Computed values

When tetragonal HfO6Pb2Zr (I4/m) is calculated with DFT (PBE), the heat of formation is -2.5 eV per atom.